Simulation summary

| Compound | Symmetry | Functional | Remark | Result |
|---|---|---|---|---|
| Ca2WO5 | C2 | r2SCAN meta-GGA | without LO-TO splitting | highest-frequency Γ mode without LO–TO splitting 835 cm-1 |
| AgH (silver hydride) | P63/mmc, #194 | DFT (PBEsol) | - | min. optical phonon freq. at Γ (imag. as negative) -1133 cm-1 |